First-principles data

BAs [F$\bar{4}$3m], in tension along [210], other stresses relaxed
functional: DFT (r2SCAN)
smallest Christoffel matrix eigenvalue ρv² over all directions at 20% tensile strain: 25.6 GPa

RuSi [Pm$\bar{3}$m], under a constant hydrostatic pressure of 4 GPa, in tension along [100], other stresses relaxed, stress and strain counted from the hydrostatic state
functional: DFT (r2SCAN)
smallest Christoffel matrix eigenvalue ρv² over all directions at 7.5% tensile strain: 48.9 GPa